DFT results

1. amidinate ligand loss Al(Me-amd)(C$_{2}$H$_{5}$)* → Al(C$_{2}$H$_{5}$)* + Me-amd* on mixed Al/Rh-terminated RhAl(110), Me-amd: N,N'-dimethylacetamidinate: RPBE//rev-vdW-DF2 (remark: this method puts whole depositions too far uphill) reaction energy for separately adsorbed reactants and products 0.12 eV
2. elementary step cyclo[CH(SiI$_{2}$)CHCHCHCH]* ⟶ cyclo[CH(SiI)CHCHCHCH]* + I* on the Si-terminated (111) facet of TiSi$_{2}$ in the C54 structure: optB88-vdW//rev-vdW-DF2 (remark: not checked against measurements) reaction energy for separately adsorbed reactants and products -0.06 eV